Computed values

## non-crystalline In–Ga–Zn oxide with [In]:[Ga]:[Zn] = 3:1:2, O atom (bonded to 2 In, 1 Ga and 1 Zn; 2.75 Å from the defect) at interstitial H (charge -1; as H on metal; nearest metals In at 1.8 Å, Zn at 2.0 Å, Ga at 2.7 Å, In at 2.8 Å and Zn at 2.9 Å)
r²SCAN results
remark: such values missed their lab check; a learned potential made the glass; usually not the lowest form at this charge; includes a lasting rearrangement of the glass; the sign means little, as η is near 1
nuclear quadrupole coupling constant C_Q of ¹⁷O: -2.29 MHz
quadrupolar asymmetry: 0.95

## non-crystalline In–Ga–Zn oxide with [In]:[Ga]:[Zn] = 2:1:2, O atom (neighbours Ga at 1.83 Å (which has 4 O), Zn at 1.97 Å (3 O), In at 2.13 Å (4 O); 2.75 Å from the defect) at an O vacancy (charge 0; the missing O was bonded to 2 In and 1 Zn; nearest metals In at 1.7 Å, In at 1.9 Å, Zn at 2.0 Å, Zn at 2.9 Å and Ga at 3.6 Å)
LAK on r2SCAN geometries results
remark: such values missed their lab check; a learned potential made the glass; the sign means little, as η is near 1
nuclear quadrupole coupling constant C_Q of ¹⁷O: -4.62 MHz
quadrupolar asymmetry: 0.90

## non-crystalline In–Ga–Zn oxide with [In]:[Ga]:[Zn] = 1:3:6, O atom (bonded to 1 In, 1 Ga and 2 Zn; 3.32 Å from the defect) at an O vacancy (charge +2; the missing O was bonded to 1 In and 3 Zn; nearest metals Zn at 2.2 Å, Zn at 2.2 Å, Zn at 2.3 Å, In at 2.4 Å and Zn at 3.0 Å)
LAK on r2SCAN geometries results
remark: such values missed their lab check; a learned potential made the glass; includes a lasting rearrangement of the glass
nuclear quadrupole coupling constant C_Q of ¹⁷O: 2.01 MHz

## amorphous In-Ga mixed oxide with a molar In-to-Ga ratio of 2:1, O atom (bonded to 2 In and 1 Ga; 3.67 Å from the defect) at an O vacancy (charge +2; the missing O was bonded to 2 In and 2 Ga; nearest metals In at 2.1 Å, Ga at 2.2 Å, In at 2.2 Å, Ga at 2.5 Å and Ga at 3.7 Å)
LAK on r2SCAN geometries results
remark: such values missed their lab check; a learned potential made the glass
nuclear quadrupole coupling constant C_Q of ¹⁷O: 4.63 MHz